First-principles data

amorphous Si₃N₄ surface with 4.3 NH₂ nm⁻² and 4.3 NH nm⁻², reaction [C4H10N]H* + HfCp(NMe2)3 → [C4H10N]Hf(C5H5)(NMe2)2* + HNMe2 (HfCp(NMe2)3 = (cyclopentadienyl)tris(dimethylamido)hafnium) at a full inhibitor layer of butylamine (bound by BuNH2 → C4H11N*; 1.7 per nm²), less one molecule per cell,, cell footprint 1.16 nm², gas pressure set to 10 Pa
functional: transition-state theory on optB88-vdW//r²SCAN+rVV10
remark: not checked against measurements; its edge-sharing tetrahedra may be unusually reactive; one patch of a glass that a learned potential made; the slab has a lower form; with estimated vibrations
log10 of the net rate per site in s⁻¹ at 150 °C, ignoring competing reactions: 3.3
log10 of the net rate per site in s⁻¹ at 250 °C, ignoring competing reactions: 2.9
log10 of the net rate per site in s⁻¹ at 350 °C, ignoring competing reactions: 1.9

c-In₂O₃, O self-interstitial, charge -1, spin 1/2, about C1 symmetry, nucleus: In with 7 O at 2.15 to 2.33 Å, 2.15 Å from the atom with the most spin
functional: r²SCAN on HSE06 geometries
remark: this charge is never the stable one
NQCC of ¹¹⁵In: 130 MHz
spin-up minus spin-down electron count in the atom's Voronoi cell: -0.005 electrons

Ir (Fm-3m), V on Ir's site
functional: RPBE + defect scattering theory
remark: spin-orbit coupling would change it
specific residual resistivity (dilute limit): 2.24 μΩ cm per at.%

Ni₂AuSn₄ (R3̄m, no. 166)
functional: r²SCAN + Boltzmann transport with electron-phonon scattering
remark: this method missed its lab check
ρ_ph along the a axis at 295 K: 7.83 μΩ cm
electron-phonon resistivity at 295 K along [001]: 19.2 μΩ cm
295 K lattice-scattering resistivity ρ_ph (harmonic mean over the three principal axes): 9.76 μΩ cm
λ_mfp at 295 K, from ρλ/ρ_e-ph: 13.1 nm

gas-phase reaction ZnMe(OMe) → Zn(OMe) + Me
functional: a collision-limit estimate on PBE0-D3(BJ)
remark: not checked against measurements
upper bound on log10(k∞/s⁻¹) at 200 °C: -15.9
upper bound on log10(k∞/s⁻¹) at 300 °C: -10.0
upper bound on log10(k∞/s⁻¹) at 400 °C: -5.8

LuSi (Cmcm, no. 63), Lu self-interstitial
functional: r²SCAN + defect scattering theory
remark: not checked against measurements
average residual resistivity per at.% over crystal directions, dilute limit: 38.8 μΩ cm per at.%
Δρ_0,a/c in the dilute limit: 66.7 μΩ cm per at.%
b-axis residual resistivity per atomic percent in the dilute limit: 39.3 μΩ cm per at.%
specific residual resistivity along the c axis (dilute limit): 10.5 μΩ cm per at.%

[Ga(OH)₄]⁻ in aqueous solution, singlet with a tetrahedral ligand arrangement
functional: ωB97M-V/SMD//B3LYP-D4 with 12 explicit outer waters
mean sum of IAO partial charges on the outer water molecules: -0.34 e

free pair of neutral titanium and lead atoms, lowest-energy state found, zero impact parameter, as a function of c.m. collision energy
functional: scalar-relativistic MP2
remark: not checked against measurements; lacks spin-orbit coupling, which matters here
r_min(E = 1 eV): 1.987 Å
r_min(E = 3 eV): 1.880 Å
r_min(E = 30 eV): 1.467 Å
r_min(E = 100 eV): 1.160 Å

gaseous GeH2(NCMe), name: (acetonitrile)dihydridogermanium
functional: binary-encounter-Bethe (BEB) theory on Hartree-Fock orbitals with an ωB97M-V threshold
remark: not checked against measurements
k_ion (Maxwellian electrons, k_BT = 2 eV): 1e-15 m³/s
k_ion (Maxwellian electrons, k_BT = 3 eV): 5.4e-15 m³/s
k_ion (Maxwellian electrons, k_BT = 5 eV): 2.4e-14 m³/s
k_ion (Maxwellian electrons, k_BT = 10 eV): 9.7e-14 m³/s

homogeneous gas reaction WO₂Cl₂ + CH₃ → WO₂Cl + CH₃Cl (abstraction route)
functional: ωB97M-V//ωB97X-D3(BJ)
remark: this method missed its lab check on activation energies; the saddle lies below the separated products; strong spin-orbit coupling is left out
activation enthalpy ΔH‡ at 298 K for the doublet pathway from isolated reactants: 66.2 kJ/mol

dissociative electron attachment to gas-phase Fe(PF₃)₃ forming PF₃⁻ and Fe(PF₃)₂
functional: B2GP-PLYP-D3(BJ)//ωB97X-D3(BJ)
remark: not checked against measurements; spin-contaminated
reaction threshold energy from thermochemistry at 0 K: 2.08 eV

densified a-SiO₂, one Cl2 molecule, diffusion bottleneck of a single cell, in an Si9O9 ring, centered 1.83 Å from the closest atom of the guest-free glass, closest contact d(Cl–O) = 2.48 Å
functional: rev-vdW-DF2 on r²SCAN+rVV10 geometries
remark: not checked against measurements; the glass is a bond-switching model; for the intact gas, which may also react with the glass
activation energy for permeation, from the gas phase to the top of the easiest path through the glass: 3.81 eV
percolation barrier for diffusion through the glass, measured from the deepest site: 2.79 eV